InGaZnO<sub>4</sub> in a low-density amorphous state at 5.53 g/cm³, Zn atom (neighbours O at 1.87, 2.02, 2.08 and 2.20 Å; H at 1.69 Å; nearest metal In at 2.90 Å; 1.69 Å from the defect) at interstitial H (charge 0; as H on metal; nearest metals Zn at 1.7 Å, In at 2.4 Å, Zn at 2.7 Å, Zn at 3.0 Å and Zn at 3.8 Å) by LAK on r2SCAN geometries (remark: a learned potential made the glass; the structure isn't a minimum in HSE06; the isotropic part lacks core polarization; this form is never the stable one in HSE06) → isotropic ⁶⁷Zn hyperfine coupling constant -65.7 MHz, zinc-67 principal hyperfine parameter A of smallest magnitude -40.3 MHz, principal ⁶⁷Zn hyperfine coupling constant of intermediate magnitude -68.5 MHz, largest-magnitude principal value of the ⁶⁷Zn hyperfine tensor -88.4 MHz
a-Ga-Zn-O (cation ratio Ga:Zn = 1:5), Zn atom (neighbours O at 1.88, 1.88 and 1.99 Å; nearest metal Zn at 2.76 Å; 2.18 Å from the defect) at an O vacancy (charge +1; the missing O was bonded to 1 Ga and 3 Zn; nearest metals Ga at 1.7 Å, Zn at 1.9 Å, Zn at 2.2 Å, Zn at 2.7 Å and Zn at 3.3 Å) by r2SCAN meta-GGA (remark: not checked against measurements; a learned potential made the glass; the structure isn't a minimum in HSE06; the isotropic part lacks core polarization; this form is never the stable one in HSE06) → isotropic ⁶⁷Zn hyperfine coupling constant 11.8 MHz, zinc-67 principal hyperfine parameter A of smallest magnitude 7.7 MHz, principal ⁶⁷Zn hyperfine coupling constant of intermediate magnitude 11.4 MHz, largest-magnitude principal value of the ⁶⁷Zn hyperfine tensor 16.3 MHz